[DFT (LDA)] P21/c HfO2 with 6.25% of the cations replaced by In and 6.25% by Nb, σ = 0, single SQS configuration, Hf28In2Nb2O64 (remark: not checked against measurements): mean high-frequency relative permittivity = 5.11
[DFT (r2SCAN)] amorphous indium-gallium oxide (3:1 In:Ga), O atom (of a hydroxyl; neighbours Ga at 1.93 Å (which has 4 O), In at 2.23 Å (6 O); H at 0.980 Å; 0.98 Å from the defect) at interstitial H (charge +1; as a hydroxyl; nearest metals Ga at 2.5 Å, In at 2.7 Å, Ga at 2.9 Å, Ga at 3.2 Å and In at 3.2 Å) (remark: such values missed their lab check; a learned potential made the glass; the sign means little, as η is near 1): ¹⁷O quadrupolar coupling constant C_Q = 5.98 MHz, electric-field-gradient (EFG) asymmetry η = 0.95